Crystal	Case	Functional	Remark	Vacancy formation energy (relative to N2 at 0 K, uncorrected) [eV]
a shorted capacitor of wurtzite Al0.67Sc0.33N (0001) between Pt(111) electrodes	8 cation planes thick, ordered alloy with zigzag chains of the rarer cation, fcc Pt strained to fit the film, abrupt single-domain model, polarized from bottom to top, with one N vacancy in the outermost layer at the bottom interface, one per 55 Å², neutral cell	RPBE on r2SCAN+rVV10 geometries	not checked against measurements	0.57